Simulation summary

* removal of one neutral SH fragment from the free La(SH)2⁻ ion to leave La(SH)⁻: ωB97M-V//ωB97X-D3(BJ) (remark: not checked against measurements; a ground state's spin is unsure) ΔE of dissociation at 0 K 4.24 eV
* indium gallium zinc oxide in P2/m, nitrogen at an interstitial site (N(i)), ordered-cation model, N↑ − N↓ equivalent to 0 μB at q = +5 and 1 μB at q = +4: HISS (remark: one charge is never the lowest (negative U); an unsure charge correction) generalized coordinate change ΔQ, charge states +5/+4 3.84 amu^½ Å, maximum ionic displacement between the +5 and +4 charge states 0.22 Å
* bare CoSi2(111), ending in a Si-Co-Si trilayer, surface Si atom (bonded to 3 Co and 3 Si, and to Cl of the adsorbate; 0.1 Å below the adsorbate-free surface's top heavy atom) beside reacted GeCl4 (split into Cl3Ge (on Co and Si) and Cl (on Co and Si)), coverage 0.91 per nm²: RPBE ΔSCF on r2SCAN+rVV10 geometries (remark: its lab check passed, but had no case like this; other products may be lower) binding energy of the Si 2p3/2 photoemission line (zero at the Fermi level, calibrated using one measured line) 99.64 eV, Si 2p3/2 chemical shift referenced to the substrate's own Si 2p3/2 line 0.15 eV
* aqueous-phase [Mn(HO2)2(H2O)4], octahedral, sextet, ligand bound by 2 O, protonated at O ×2; ligand, in any protonation state: peroxide: B3LYP-D4/C-PCM with no outer waters minimum Mn–O_ligand bond length 2.086 Å, longest bond length from Mn to the ligand's O 2.092 Å, distance from Mn to the nearest coordinated water oxygen 2.280 Å, longest Mn–O(aqua) distance 2.326 Å
* atomic H adsorbed on Ru(10-15) precovered with 11.8 O per nm², 1.35 nm² cell: rev-vdW-DF2 (remark: the search may have missed a lower arrangement of the layer) d(H_ads–Ru_surf), shortest 1.79 Å
* the gas-phase reaction Nb(NEtMe)5 → Nb(NHMe)(NEtMe)4 + C2H4: transition-state theory on r2SCAN-D4//PBE0-D3(BJ) (remark: not checked against measurements) decadic logarithm of k∞ in s⁻¹ at a temperature of 200 °C -17.0, decadic logarithm of k∞ in s⁻¹ at a temperature of 300 °C -11.6, decadic logarithm of k∞ in s⁻¹ at a temperature of 400 °C -7.8
* Fe in place of Ti paired with a vacancy of O at the head-to-tail 90° domain wall on (101) in tetragonal PbTiO3, charge +1, defect at (0.5, 0.5, 0.5) and (1, 0.5, 0.5) of the non-polar parent's cell, one defect per 89 Å² of wall: r2SCAN+rVV10 (remark: not checked against measurements; the periodic cell distorts the wall's potential step; uncorrected for its images' field, which can attract the wall) energy of attraction between the defect and the domain wall (negative if they repel) 0.023 eV, absolute value of the defect energy difference between the two domains 0.498 eV
* Cl on O's site in amorphous In-Zn oxide (In:Zn = 2:1), charge +1, as a chloride ion, with Cl bonded to Zn at 2.24 Å, In at 2.47 Å, Zn at 2.58 Å: r2SCAN (remark: a learned potential made the glass) highest local vibrational mode frequency of the defect (harmonic, frozen host) 313 1/cm, Bader partial charge on that chlorine -0.63 e
* Cl solutes at the asymmetric Σ75 52.2° (3 -4 0)/(2 -11 10) interface in fcc Cu, lowest-energy decoration found, 8.34 solute atoms per nm²: LAK + Landauer transport (remark: the same calculation in r2SCAN missed its lab check on pure metals' clean boundaries; the solute changed the boundary's structure) RA_doped − RA_clean 1.433 fΩ m², area-normalized resistance 1.63 fΩ m², mean probability of electron backscattering at the interface 65.6 %, Landauer–Büttiker conductance per unit area 0.4013 ×10¹⁵ S/m²
* oxygen vacancy in 1:3:2 amorphous In-Ga-Zn oxide (In:Ga:Zn cation ratio), model 7 (168 atoms/cell): HSE06 + transition-state theory with r2SCAN prefactors (remark: a learned potential made the glass; not checked against measurements) trap-limited defect diffusivity at 100 °C as log10(D in cm²/s), E_F at the CBM, trapping in charge state 0 -32.1, trap-limited defect diffusivity at 200 °C as log10(D in cm²/s), E_F at the CBM, trapping in charge state 0 -25.4, trap-limited defect diffusivity at 300 °C as log10(D in cm²/s), E_F at the CBM, trapping in charge state 0 -21.0, trap-limited defect diffusivity at 400 °C as log10(D in cm²/s), E_F at the CBM, trapping in charge state 0 -17.9
* the gas-phase dissociative ionization e⁻ + AlBr3(NHMe2) → AlBr2(NHMe2) + Br⁺ + 2 e⁻: r2SCAN-D4//ωB97X-D3(BJ) (remark: not checked against measurements) 0 K thermochemical threshold energy 16.34 eV
* HfO2:La,W (6.25 and 3.12 cat%, respectively) in the monoclinic P21/c phase, stress-free, Hf29La2WO64 SQS supercell, one configuration: r2SCAN (remark: not checked against measurements) energy difference from the polar Pca2_1 phase, E − E(Pca2_1) -38.8 meV per formula unit
* zinc- and zirconium-codoped wurtzite Al0.75Sc0.25N, with 8.33% and 8.33% of cation sites occupied, respectively, stress-free, Al28Sc12Zr4Zn4N48 SQS supercell, one configuration: PBEsol open-circuit longitudinal sound velocity along the c axis 7.90 km/s
* bare Mo(110) surface, reaction Ru(tmm)(CO)3 → C7H5O3Ru* + H* (by C-H scission; Ru(tmm)(CO)3 = tricarbonyl(trimethylenemethane)ruthenium) at a full inhibitor layer of butanal (bound by butanal → C4H7O* + ½ H2; 5.9 per nm²), 1.54 nm² periodic slab model: optB88-vdW//r2SCAN+rVV10 (remark: not checked against measurements; a higher saddle may lie on the way; an unconfirmed saddle; the inhibitors move aside, over an unknown barrier) transition-state energy relative to the separated reactants 2.97 eV, E_TS − E_IS, with the adsorbed state as initial state (IS) 3.56 eV, change in transition-state energy due to the inhibitor (inhibited − uninhibited, most favorable site on each) 7.26 eV
* single Al adatom on free-standing monolayer h-BN containing a B monovacancy with its 3 edge atoms substituted by O, where the atom settles on the sheet: r2SCAN+rVV10 (remark: this method missed its lab check) vertical distance from the sheet midplane 1.75 Å
* gas-phase dissociation GeMe2Cl2 → GeMeCl2 + CH3: ωB97M-V//ωB97X-D3(BJ) (remark: not checked against measurements) D_0 3.37 eV